DFT results

ScGa<sub>3</sub>O<sub>6</sub> (space group #146)
functional: DFT (LDA)
ΔH<sub>f</sub>: -2.6 eV/atom

SrCaZn<sub>4</sub>P<sub>4</sub> (space group #12)
functional: DFT-PBEsol
ΔH<sub>f</sub>: -0.7 eV/atom